Computed values

With transition-state theory on r²SCAN+rVV10, we obtain for the reaction [S]* + HfCp2Cl2 → Cl* + [S]Hf(C5H5)2Cl* (HfCp2Cl2 = dichlorobis(cyclopentadienyl)hafnium) at a full inhibitor layer of butanethiol (bound by BuSH → C4H9* + S* + ½ H2; 2.7 per nm²) on bare (110) face of tungsten (1.48 nm² cell, gas at 10 Pa) (remark: not checked against measurements; from a constrained structure, not a true saddle; with estimated vibrations) a log10 of the pre-exponential factor for the reaction from the adsorbed state in s⁻¹ at 250 °C of 12.0 and a log10(k/s⁻¹) from the adsorbed state at 250 °C of -0.1.
With transition-state theory on r²SCAN+rVV10, we obtain for the reaction Mo(MeCp)(CO)2(NO) → Mo(MeCp)(CO)(NO)* + CO (Mo(MeCp)(CO)2(NO) = dicarbonyl(methylcyclopentadienyl)(nitrosyl)molybdenum) on methylated a-SiO2 (SiOCH model) with 2.8 Si-CH3 and 1.4 OH per nm² (1.45 nm² cell, gas at 10 Pa) (remark: this method missed its lab check on sticking probabilities; from a constrained structure, not a true saddle; one patch of a glass that a learned potential made; the slab may have a lower form; with estimated vibrations) a log10 of the pre-exponential factor for the reaction from the adsorbed state in s⁻¹ at 250 °C of 12.5 and a log10(k/s⁻¹) from the adsorbed state at 250 °C of -4.2.
With transition-state theory on r²SCAN+rVV10, we obtain for the reaction Ru(PhEt)(Et-chd) → Ru(PhEt)* + Et-chd* (Ru(PhEt)(Et-chd) = (1-ethyl-1,4-cyclohexadiene)(ethylbenzene)ruthenium) at a full inhibitor layer of ethanol (bound by EtOH → C2H5O* + ½ H2; 6.7 per nm²), less one molecule per cell, on clean TiN (100) facet (1.78 nm² cell, gas at 10 Pa) (remark: not checked against measurements; from a constrained structure, not a true saddle; its electronic state is in doubt; with estimated vibrations) a log10 of the pre-exponential factor for the reaction from the adsorbed state in s⁻¹ at 250 °C of 13.9 and a log10(k/s⁻¹) from the adsorbed state at 250 °C of -35.5.
With transition-state theory on r²SCAN+rVV10, we obtain for the reaction [C5HF6O2]* + Hf(NMe2)4 → NMe2* + [C5HF6O2]Hf(NMe2)3 (Hf(NMe2)4 = tetrakis(dimethylamido)hafnium) at a full inhibitor layer of hexafluoroacetylacetone (enol) (bound by Hhfac + NH2* → C5HO2F6* + NH3; 1.7 per nm²), less one molecule per cell, on NH2/NH-terminated amorphous Si3N4 (4.3 NH2/nm², 4.3 NH/nm²) (1.16 nm² cell, gas at 10 Pa) (remark: not checked against measurements; from a constrained structure, not a true saddle; its edge-sharing tetrahedra may be unusually reactive; one patch of a glass that a learned potential made; the slab has a lower form; with estimated vibrations) a log10 of the pre-exponential factor for the reaction from the adsorbed state in s⁻¹ at 250 °C of 10.7 and a log10(k/s⁻¹) from the adsorbed state at 250 °C of -12.7.
Calculations on the reaction CoCp2 → C10H9Co* + H* (by C-H scission; CoCp2 = bis(cyclopentadienyl)cobalt) at a full inhibitor layer of butanethiol (bound by BuSH → C4H9S* + ½ H2; 6.1 per nm²) on bare Cu(111) (1.48 nm² cell, gas at 10 Pa) with transition-state theory on r²SCAN+rVV10 (remark: not checked against measurements; a structure isn't fully relaxed; a surface atom is drawn up, over an unknown barrier; from a constrained structure, not a true saddle; includes a rearrangement of the surface; the inhibitors move aside, over an unknown barrier; with estimated vibrations) yield a log10 of the pre-exponential factor for the reaction from the adsorbed state in s⁻¹ at 250 °C of 11.2 and a log10(k/s⁻¹) from the adsorbed state at 250 °C of -30.4.
Calculations on the reaction O-H* + MoO2Cl2 → O-MoO2Cl* + HCl at a full inhibitor layer of butyltrihydroxysilane (bound by Si(nBu)(OH)3 + OH* → SiC4H11O3* + H2O; 3.6 per nm²) on amorphous Al2O3 with 7.2×10¹⁴ OH/cm² (1.11 nm² cell, gas at 10 Pa) with transition-state theory on r²SCAN+rVV10 (remark: not checked against measurements; from a constrained structure, not a true saddle; one patch of a glass that a learned potential made; the slab has a lower form; with estimated vibrations) yield a log10 of the pre-exponential factor for the reaction from the adsorbed state in s⁻¹ at 400 °C of 13.2 and a log10(k/s⁻¹) from the adsorbed state at 400 °C of 4.7.
With transition-state theory on r²SCAN+rVV10, we obtain for the reaction O-H* + Ru(tmm)(CO)3 → O-Ru(CO)3(tmm·H)* (Ru(tmm)(CO)3 = tricarbonyl(trimethylenemethane)ruthenium) at a full inhibitor layer of (dimethylamino)trimethylsilane (bound by SiMe3(NMe2) + H* → SiC3H9* + C2H7N; 2.5 per nm²), less one molecule per cell, on a-Si2N2O with mixed termination (1.7 NH2 + 3.4 OH + 3.4 NH per nm²) (1.18 nm² cell, gas at 10 Pa) (remark: not checked against measurements; its edge-sharing tetrahedra may be unusually reactive; one patch of a glass that a learned potential made; the slab has a lower form; with estimated vibrations) a log10 of the pre-exponential factor for the reaction from the adsorbed state in s⁻¹ at 250 °C of 12.9 and a log10(k/s⁻¹) from the adsorbed state at 250 °C of -8.1.
Calculations on the reaction [C5H7O2]* + HfCl4 → Cl* + [C5H7O2]HfCl3* at a full inhibitor layer of acetylacetone (enol) (bound by Hacac + OH* → C5H7O2* + H2O; 2.0 per nm²), less one molecule per cell, on amorphous TiO2 with 4.1×10¹⁴ OH/cm² (1.46 nm² cell, gas at 10 Pa) with transition-state theory on r²SCAN+rVV10 (remark: not checked against measurements; from a constrained structure, not a true saddle; one patch of a glass that a learned potential made; with estimated vibrations) yield a log10 of the pre-exponential factor for the reaction from the adsorbed state in s⁻¹ at 250 °C of 13.1 and a log10(k/s⁻¹) from the adsorbed state at 250 °C of 6.8.
With transition-state theory on r²SCAN+rVV10, we obtain for the reaction Ru(tmm)(CO)3 → Ru(tmm)(CO)2* + CO (Ru(tmm)(CO)3 = tricarbonyl(trimethylenemethane)ruthenium) at a full inhibitor layer of acetic acid (bound by AcOH + OH* → C2H3O2* + H2O; 5.7 per nm²), less one molecule per cell, on wurtzite CoO(0001) with 5.7 bridging OH per nm² (a model of native cobalt oxide) (1.40 nm² cell, gas at 10 Pa) (remark: not checked against measurements; with estimated vibrations) a log10 of the pre-exponential factor for the reaction from the adsorbed state in s⁻¹ at 250 °C of 13.0 and a log10(k/s⁻¹) from the adsorbed state at 250 °C of -7.6.
Calculations on the reaction Hf(NMe2)4 → Hf(NMe2)3* + NMe2* (Hf(NMe2)4 = tetrakis(dimethylamido)hafnium) at a full inhibitor layer of ethanol (bound by EtOH + OH* → C2H5O* + H2O; 5.6 per nm²), less one molecule per cell, on Cu2O(100) slab with 5.6 bridge-bonded OH per nm² (native Cu oxide model) (1.43 nm² cell, gas at 10 Pa) with transition-state theory on r²SCAN+rVV10 (remark: not checked against measurements; an unconfirmed saddle; with estimated vibrations) yield a log10 of the pre-exponential factor for the reaction from the adsorbed state in s⁻¹ at 250 °C of 8.8 and a log10(k/s⁻¹) from the adsorbed state at 250 °C of -9.5.
Calculations on the reaction HfCl4 → HfCl3* + Cl* at a full inhibitor layer of butanethiol (bound by BuSH → C4H9S* + ½ H2; 5.9 per nm²) on bare (110) face of molybdenum (1.54 nm² cell, gas at 10 Pa) with transition-state theory on r²SCAN+rVV10 (remark: not checked against measurements; from a constrained structure, not a true saddle; the inhibitors move aside, over an unknown barrier; the top may be a constrained point on the way into the layer; with estimated vibrations) yield a log10 of the pre-exponential factor for the reaction from the adsorbed state in s⁻¹ at 250 °C of 12.8 and a log10(k/s⁻¹) from the adsorbed state at 250 °C of -20.0.
With transition-state theory on r²SCAN+rVV10, we obtain for the reaction [C4H9S]* + Ru(tmm)(CO)3 → [C4H9S]Ru(tmm)(CO)2* + CO (Ru(tmm)(CO)3 = tricarbonyl(trimethylenemethane)ruthenium) at a full inhibitor layer of butanethiol (bound by BuSH → C4H9S* + ½ H2; 5.7 per nm²) on bare (0001) face of ruthenium (1.57 nm² cell, gas at 10 Pa) (remark: not checked against measurements; from a constrained structure, not a true saddle; with estimated vibrations) a log10 of the pre-exponential factor for the reaction from the adsorbed state in s⁻¹ at 250 °C of 12.5 and a log10(k/s⁻¹) from the adsorbed state at 250 °C of -48.8.
Calculations on the reaction O-H* + Hf(NMe2)4 → O-Hf(NMe2)3* + HNMe2 (Hf(NMe2)4 = tetrakis(dimethylamido)hafnium) at a full inhibitor layer of acetylacetone (enol) (bound by Hacac + OH* → C5H7O2* + H2O; 3.0 per nm²), less one molecule per cell, on hydroxylated monoclinic ZrO2 (-111) surface with a bridging OH density of 4.5 nm⁻² (1.33 nm² cell, gas at 10 Pa) with transition-state theory on r²SCAN+rVV10 (remark: not checked against measurements; from a constrained structure, not a true saddle; the reference layer relaxed to a lower form; with estimated vibrations) yield a log10 of the pre-exponential factor for the reaction from the adsorbed state in s⁻¹ at 250 °C of 7.1.
Calculations on the reaction Si-H* + BCl3 → Si-BCl2* + HCl on Si(110) surface with each topmost Si atom capped by one hydrogen atom (1.25 nm² cell, gas at 10 Pa) with transition-state theory on r²SCAN+rVV10 (remark: this method missed its lab check on sticking probabilities; with estimated vibrations) yield a log10 of the pre-exponential factor for the reaction from the adsorbed state in s⁻¹ at 250 °C of 11.5 and a log10(k/s⁻¹) from the adsorbed state at 250 °C of -6.6.
Calculations on the reaction O-H* + Hf(MeCp)2Me2 → O-Hf(MeCp)2Me* + CH4 (Hf(MeCp)2Me2 = dimethylbis(methylcyclopentadienyl)hafnium) at a full inhibitor layer of aniline (bound by aniline + OH* → C6H6N* + H2O; 4.2 per nm²), less one molecule per cell, on amorphous HfO2 with 6.7×10¹⁴ OH/cm² (1.19 nm² cell, gas at 10 Pa) with transition-state theory on r²SCAN+rVV10 (remark: not checked against measurements; a surface atom is drawn up, over an unknown barrier; an unconfirmed saddle; one patch of a glass that a learned potential made; with estimated vibrations) yield a log10 of the pre-exponential factor for the reaction from the adsorbed state in s⁻¹ at 250 °C of 11.3 and a log10(k/s⁻¹) from the adsorbed state at 250 °C of -9.2.
Calculations on the reaction Hf(NMe2)4 → Hf(NMe2)3* + NMe2* (Hf(NMe2)4 = tetrakis(dimethylamido)hafnium) on amorphous InGaZnO4 with 6.9×10¹⁴ OH/cm² (1.16 nm² cell, gas at 10 Pa) with transition-state theory on r²SCAN+rVV10 (remark: this method missed its lab check on sticking probabilities; a lower, reacted state exists; crowded by its periodic images; one patch of a glass that a learned potential made; the saddle may be that of another motion; the slab has a lower form; with estimated vibrations) yield a log10 of the pre-exponential factor for the reaction from the adsorbed state in s⁻¹ at 250 °C of 12.5 and a log10(k/s⁻¹) from the adsorbed state at 250 °C of 3.2.